Simulation summary

| crystal | space group | case | functional | remark | result |
|---|---|---|---|---|---|
| one Mn atom on free-standing monolayer h-BN with a six-atom hole (one ring) whose 6 rim atoms each carry one H | - | - | rev-vdW-DF2 on r²SCAN+rVV10 geometries | the same calculation in r2SCAN+rVV10 missed its lab check | binding energy at the most stable site, relative to the free atom (positive = bound) 0.15 eV; penetration transition-state energy vs. free atom 1.08 eV; most favourable site energy, adatom on the perfect sheet taken as zero 0.01 eV; energy change from an adatom on the pristine sheet to the transition state for crossing the sheet 1.24 eV |
| H-covered In0.5Ga0.5P(001)-2×2 | - | reaction Al(CH3)3(g) + H* → Al(CH3)2* + CH4(g) (exchange with a surface group; the molecule's C atom bonds to the surface group's H atom, and the rest of the molecule stays on the surface) at a surface P atom, one hydrogen bonded to each dimer, in-plane cell area 1.28 nm² | ωB97M-V//r²SCAN+rVV10 | not checked against measurements; one random arrangement of the alloy | precursor-state adsorption energy before reaction (negative = bound) -1.18 eV; reaction energy ΔE, separated reactants → separated products -0.89 eV; reaction energy from separated reactants to adsorbed products, before desorption -1.19 eV; energy of desorption of the gaseous product 0.30 eV |
| amorphous InGaZnO4 of low density (5.53 g/cm³) | - | In atom (bonded to 6 O; to 5 O without the defect; 2.69 Å from the defect) at interstitial H (charge -1; as a hydroxyl; nearest metals In at 2.5 Å, In at 2.7 Å, Ga at 2.9 Å, In at 3.0 Å and Ga at 3.0 Å) | LAK on r²SCAN geometries | such values missed their lab check, which had only other elements; a learned potential made the glass; it may ionize in a larger cell; metals trap two of the electrons, and in HSE06 such forms are almost never as stable as charge +1 | ¹¹⁵In C_Q -313 MHz |
| amorphous TiO2 with 4.1×10¹⁴ OH/cm² | - | reaction O-H* + HfCl4 → O-HfCl3* + HCl at a full inhibitor layer of (dimethylamino)trimethylsilane (bound by SiMe3(NMe2) + H* → SiC3H9* + C2H7N; 3.4 per nm²), less one molecule per cell,, supercell area 1.46 nm², p_gas = 10 Pa | transition-state theory on rev-vdW-DF2//r²SCAN+rVV10 | not checked against measurements; one patch of a glass that a learned potential made; with estimated vibrations | log10 of net reaction events per site per second at 150 °C, disregarding competing reactions 3.6; log10 of net reaction events per site per second at 250 °C, disregarding competing reactions 3.8; log10 of net reaction events per site per second at 350 °C, disregarding competing reactions 3.1 |
| CH2F2 on Ru(0001) with every fcc hollow filled by H | - | coverage 0.99 × 10¹⁴ cm⁻², molecular state | r²SCAN+rVV10 | - | shortest adsorbate-surface H(ads)···Ru(surf) contact (non-bonded) 3.17 Å; maximum adsorption-induced C–F bond length change 0.003 Å; maximum adsorption-induced C–H bond length change 0.002 Å |
| CuAu-type InGaAs2 | - | H in an interstitial position, In and Ga in alternate (001) planes (the real alloy is mostly random), charge +1, atom: As with 1 H at 1.54 Å, 1 Ga at 2.48 Å and 2 In at 2.64 Å, 1.5 Å from the defect | r²SCAN ΔSCF | such values missed their lab check; one k-point can split like atoms by about 0.3 eV | As 3d core-level binding energy shift from the defect-free crystal 0.80 eV; initial-state term of ΔEB(As 3d) (defective minus perfect crystal) 0.66 eV; core-hole screening component of the arsenic 3d XPS chemical shift vs. the defect-free crystal 0.14 eV |
| alpha-quartz SiO2 | - | Fe atom occupying a Si lattice site, charge +1, spin 3/2, about C2 symmetry, nucleus: O with 1 Fe at 1.69 Å and 1 Si at 1.69 Å, 1.69 Å from the atom with the most spin, mean of 2 alike | r²SCAN on HSE06 geometries | in a test radical the isotropic part was over 25% off the all-electron value | ¹⁷O Fermi contact term -13.5 MHz; ¹⁷O anisotropic hfi parameter (A∥ − a)/2 7.17 MHz |
| rutile GeO2 | P42/mnm | O-site vacancy adjacent to a N atom occupying an O lattice site, charge +2, spin 1/2, about C2v symmetry, nucleus: O with 3 Ge at 1.87 to 1.90 Å, 5.15 Å from the atom with the most spin, mean of 4 alike | PBEsol on HSE06 geometries | - | ¹⁷O Fermi contact term -0.64 MHz; ¹⁷O anisotropic hfi parameter (A∥ − a)/2 -0.83 MHz; nuclear quadrupole coupling constant of ¹⁷O 7.78 MHz; local spin population from Voronoi analysis 0.004 electrons |
| amorphous Ga-Zn oxide (Ga:Zn = 5:1) | - | O atom (bonded to 3 Ga; 3.16 Å from the defect) at an O vacancy (charge 0; the missing O was bonded to 2 Ga and 2 Zn; nearest metals Ga at 1.5 Å, Ga at 1.7 Å, Zn at 2.5 Å, Zn at 2.6 Å and Ga at 3.3 Å) | HSE06 on r²SCAN geometries | such values missed their lab check; a learned potential made the glass | ¹⁷O C_Q 5.59 MHz |
| rutile TiO2 with 2 Al for Ti and 1 O vacancy in 8 formula units | - | lowest arrangement found, (101) film strained 50% of the way to the lattice of MoO2, space group P1 | DFT-LDA | not checked against measurements | computed band gap Eg 2.13 eV |
| zinc-blende GeSi | F-43m | Fe atom occupying a Ge lattice site, modeled as ordered, uncharged defects at 1E20/cm³ | r²SCAN + T-matrix and Boltzmann transport | this method missed its lab check; the real, disordered material conducts heat much less well | average phonon-defect scattering rate at 0.5 THz due to the mass difference only 0.00052 ns⁻¹; average phonon-defect scattering rate at 1 THz due to the mass difference only 0.0087 ns⁻¹; average phonon-defect scattering rate at 1.5 THz due to the mass difference only 0.049 ns⁻¹; average phonon-defect scattering rate at 2 THz due to the mass difference only 0.20 ns⁻¹; average phonon-defect scattering rate at 3 THz due to the mass difference only 2.6 ns⁻¹; average phonon-defect scattering rate at 4 THz due to the mass difference only 6.7 ns⁻¹ |
| the aqueous cleavage of the Si-O bond of Si(OSiH3)F2-OSiH3 (a cluster model of SiO2) by acetic acid | - | 3 further explicit waters, etchant at 1 mol/L, associative path | PBE0-D3(BJ)/SMD//B3LYP-D4 | this method missed its lab check; the change with temperature is unreliable | per-bond log10 TST rate (rate in s⁻¹) for 1 M etchant at T = 80 °C -1.2 |
| bare Si(001)-2×1 | - | band of the rock of PH2 bonded to Si (one mode per cell) at the reacting site after the step PH3(g) → PH2* + H* (at the two atoms of one dimer (bare Si and bare Si)), cell area 2.4 nm² | DFT (PBEsol) | not checked against measurements; the product may have lower forms | IIR per cell (E ⊥ surface) 2.4 km/mol |
| WF6 on clean Al(111) | - | coverage 0.91 × 10¹⁴ cm⁻², molecular state | rev-vdW-DF2 | partly dissociated, with a bond stretched by over 18%; at best metastable, as a reacted form is lower in r2SCAN+rVV10 | shortest bond from adsorbate W to surface Al 2.74 Å |
| a regular Si-O bond near the interface of nitrided SiO2 on 4H-SiC(11-20) | - | 0.7 Å into the amorphous SiO2 from interface 1, total charge 0, reaction: Si-O + H2 → Si-H + H-O | r²SCAN+rVV10 | one path at one site in one model; not checked against measurements | Ea,fwd 2.45 eV; reverse energy barrier 0.56 eV; ΔE = E_final − E_initial 1.89 eV |
| otherwise clean Si0.25Ge0.75 (001) surface with its 2×1 reconstruction | - | reaction H* + H* → H2(g) (recombinative desorption) at neighbouring atoms of two dimers in one row (Si-H and Si-H), 2.51 nm² surface cell | r²SCAN+rVV10 | this method missed its lab check on barriers; one random arrangement of the alloy | barrier height 2.08 eV; energy barrier of the reverse surface reaction, from adsorbed products 0.32 eV |